Simulation summary

Calculations on a nanosheet of Ni$_{3}$O$_{4}$Sn with PET-OMat-S (machine-learned potential) (remark: doubtful: the cell and its end members may not have kept one structure) yield an energy of mixing from SnO and NiO as such sheets of 0.422 meV/atom.